compound & symmetry & functional & remark & bulk over shear modulus & longitudinal sound speed [km/s] & transverse sound speed [km/s] & mean sound speed [km/s] & Debye temperature [K] & minimum lattice thermal conductivity [W/(m K)] \\
\hline
Y$_3$Si$_2$ & Immm & r2SCAN meta-GGA & metallic, and in good metals electrons carry most of the heat & 1.56 & 5.29 & 3.11 & 3.44 & 355 & 0.77 \\
Ti$_2$Fe$_3$As$_2$ & R3m & r2SCAN meta-GGA & - & 1.81 & 6.85 & 3.87 & 4.30 & 547 & 1.5 \\